First-principles data

Task: estimate the ωB97X-D3(BJ) result for the Si(CH3)4 + HBr → SiBr(CH3)3 + CH4 TS (protolysis, gas phase) (on the S = 0 spin surface).
Answer: imaginary-mode wavenumber (magnitude) 199 cm-1, silicon–hydrogen interatomic distance for the additional bond joining the reactants 1.86 Å, Si-H MBO (additional reactant–reactant bond) 0.18 and Hirshfeld charge of the first reactant fragment 0.41 e

Task: estimate the ωB97X-D3(BJ) result for the transition state of the gas-phase protolysis SiH(N(CH3)2)3 + HBr → SiBr(N(CH3)2)3 + H2 (on the S = 0 spin surface).
Answer: imaginary-mode wavenumber (magnitude) 435 cm-1, silicon–hydrogen interatomic distance for the additional bond joining the reactants 2.04 Å, Si-H MBO (additional reactant–reactant bond) 0.17 and Hirshfeld charge of the first reactant fragment 0.41 e

Q: What does ωB97X-D3(BJ) give for the transition state for the oxidative addition reaction Pt(PF3)3 + HI → PtHI(PF3)3 in the gas phase (on the S = 0 spin surface)?
A: The imaginary-mode wavenumber (magnitude) is 413 cm-1 and the Hirshfeld charge of the first reactant fragment is -0.08 e.

Task: estimate the ωB97X-D3(BJ) result for the transition state of the gas-phase protolysis Ti(N(CH3)2)3Cp + HCOOH → Ti(N(CH3)2)2(HCOO)Cp + HN(CH3)2 (singlet PES, step 1/2).
Answer: imaginary-mode wavenumber (magnitude) 507 cm-1 and Hirshfeld charge of the first reactant fragment 0.25 e

Q: What does ωB97X-D3(BJ) give for the transition state of the gas-phase oxidative addition Ru(Me-amd)2(CO) + CH4 → RuH(Me-amd)2(CH3)(CO) (singlet path, step 2 of 2; Me-amd: N,N'-dimethylacetamidinate)?
A: The imaginary-mode wavenumber (magnitude) is 116 cm-1, the carbon–hydrogen interatomic distance for the additional bond joining the reactants is 1.39 Å, the C-H MBO (additional reactant–reactant bond) is 0.41 and the Hirshfeld charge of the first reactant fragment is 0.17 e.

Q: What does ωB97X-D3(BJ) give for the W(CH3)6 + HCl → W(CH3)5Cl + CH4 TS (protolysis, gas phase) (on the S = 0 spin surface)?
A: The imaginary-mode wavenumber (magnitude) is 341 cm-1 and the Hirshfeld charge of the first reactant fragment is -0.03 e.

Q: What does ωB97X-D3(BJ) give for the transition state for the insertion reaction Nb(CH3)3Cl2 + SiF2 → Nb(SiF2CH3)(CH3)2Cl2 in the gas phase (on the S = 0 spin surface)?
A: The imaginary-mode wavenumber (magnitude) is 58 cm-1 and the Hirshfeld charge of the first reactant fragment is 0.03 e.

Q: What does ωB97X-V give for the transition state of the gas-phase ligand exchange WCl6 + Al(N(CH3)2)3 → W(N(CH3)2)Cl5 + Al(N(CH3)2)2Cl (singlet PES, step 1/2)?
A: The imaginary-mode wavenumber (magnitude) is 87 cm-1 and the Hirshfeld charge of the first reactant fragment is 0.17 e.

Task: estimate the ωB97X-D3(BJ) result for the activated complex of the gas-phase reaction in which SiHCl3 silylates BBr3 to yield BBr2SiCl3 and HBr (on the S = 0 spin surface).
Answer: imaginary-mode wavenumber (magnitude) 692 cm-1, boron–hydrogen interatomic distance for the additional bond joining the reactants 1.42 Å, B-H MBO (additional reactant–reactant bond) 0.23 and Hirshfeld charge of the first reactant fragment -0.10 e

Task: estimate the ωB97X-D3(BJ) result for the transition state of the gas-phase protolysis Ru(CH2CHCH2)2(cod) + HCl → Ru(CH2CHCH2)(cod)Cl + CH3CHCH2 (singlet path, step 2 of 2; cod: 1,5-cyclooctadiene).
Answer: imaginary-mode wavenumber (magnitude) 146 cm-1 and Hirshfeld charge of the first reactant fragment 0.57 e

Q: What does ωB97X-D3(BJ) give for the transition state of the gas-phase ligand exchange Ir(Me-amd)(CO)2 + AlCl3 → IrCl(CO)2 + Al(Me-amd)Cl2 (singlet path, step 1 of 2; Me-amd: N,N'-dimethylacetamidinate)?
A: The imaginary-mode wavenumber (magnitude) is 75 cm-1 and the Hirshfeld charge of the first reactant fragment is 0.24 e.

Q: What does ωB97X-D3(BJ) give for the transition state of the gas-phase addition Mo((CH3)3CN)2Cl2 + CH3OH → Mo((CH3)3CNH)((CH3)3CN)(CH3O)Cl2 (on the S = 0 spin surface)?
A: The imaginary-mode wavenumber (magnitude) is 1448 cm-1 and the Hirshfeld charge of the first reactant fragment is 0.14 e.